First-principles data

surface reaction NH2(a) → NH(a) + H(a) on Ru(0001) at a pre-existing NH coverage of 9.8 nm⁻², 1.02 nm² surface supercell
functional: r²SCAN+rVV10//rev-vdW-DF2
remark: not checked against measurements; the layer rearranges into a higher form than its reference, and a lower one may exist
reaction energy at infinite separation of the adsorbed species: -0.01 eV

surface step C2H5* + O* → C2H4* + OH* on the (111) face of molybdenum
functional: rev-vdW-DF2
remark: not checked against measurements
reaction energy at infinite separation of the adsorbed species: 0.24 eV